First-principles data

Crystal & Space group & Case & Theory & e²qQ/h of ²⁷Al [MHz] & ηQ & Voronoi atomic spin population ρ [electrons] & Atomic s spin population ρs (PAW sphere) [electrons] & Atomic p spin population ρp (PAW sphere) [electrons] & d-orbital spin population in the atom's PAW sphere [electrons] \\
\hline
wurtzite aluminum nitride & P63mc, #186 & aluminum on the nitrogen site (Al_N), charge +1, spin 3/2, about C3v symmetry, nucleus: Al with 4 Al at 2.37 to 2.39 Å, part of the defect and with the most spin & HSE06 hybrid DFT & -4.01 & 0.00 & 1.175 & 0.031 & 0.485 & 0.018 \\
theta-aluminum oxide & - & oxygen-site nitrogen (N_O), charge 0, spin 1/2, on the O site with 3 Al at a mean 1.79 Å, about Cs symmetry, nucleus: Al with 5 O at 1.88 to 2.02 Å and 1 N at 1.91 Å, 1.91 Å from the atom with the most spin & HSE06 hybrid DFT & -7.25 & 0.62 & -0.001 & -0.003 & -0.004 & 0.001 \\